Crystal; System; Method; Remark; Isotropic ¹⁹⁷Au hyperfine coupling a [MHz]; Axial ¹⁹⁷Au hyperfine coupling b (A∥ = a + 2b) [MHz]
sapphire (alumina); Au in an interstitial position, charge 0, spin 1/2, about C1 symmetry, nucleus: Au with 3 O at 2.13 to 2.23 Å and 4 Al at 2.28 to 2.41 Å, part of the defect and with the most spin; HSE06; "transition-metal guests' couplings missed their lab check; this charge is never the stable one"; 1859; 2.44
c-silicon; defect pair of Cr in an interstitial position and Au on a lattice site, charge +1, spin 1, about C3v symmetry, nucleus: Au with 4 Si at 2.36 to 2.49 Å and 1 Cr at 2.59 Å, part of the defect, 2.59 Å from the atom with the most spin; r2SCAN on HSE06 geometries; "transition-metal guests' couplings missed their lab check; may be spin-contaminated; rough, as it's sensitive to the k-mesh; the orbital term is left out, and may be large"; -5.79; 0.18